Calculated properties

Pt2AuCu3Pd2 (space group Fmmm) by GGA-PBEsol => DOS near E_F (about ±0.4 eV) 0.862 states/eV per atom
Ba2MgAg3Sn4 (space group P-4m2), neutral silver vacancy (VAg) (5-fold site), simulation box of 30 atoms by r²SCAN => DOS near E_F (about ±0.4 eV) 0.450 states/eV per atom
FeAl (space group Pm-3m), Ir substituting for Al, 1 in 16 by mBEEF (remark: doubtful: the cells may be in different spin or electronic states, so their differences needn't come from the stated change) => DOS near E_F (about ±0.4 eV) 0.829 states/eV per atom, spin polarization ratio near the Fermi energy -54.77 %, M_tot per cell 12.58 μ_B, highest spin magnetic moment among all atomic sites 1.706 μ_B
Hf5Ge3 (space group P6_3/mcm), niobium substituting for hafnium (NbHf) (8-fold site), substitution level 1/20 by HISS => DOS near E_F (about ±0.4 eV) 0.361 states/eV per atom
ordered TaMo0.5W0.5N (space group P4mm) by WC => DOS near E_F (about ±0.4 eV) 0.236 states/eV per atom
Ir3Ni5Si8 (space group Cm), Pd substituting for Ir (6-fold site), 1 in 6 by GGA-PBEsol => DOS near E_F (about ±0.4 eV) 0.249 states/eV per atom
FeSi2 (space group P4/mmm), Al substituting for Si, 1 in 36 by GGA-PBEsol => DOS near E_F (about ±0.4 eV) 0.382 states/eV per atom
Ru6IrAg (space group P4/mmm), neutral interstitial oxygen (O_i), simulation box of 32 atoms by HSE => DOS near E_F (about ±0.4 eV) 0.836 states/eV per atom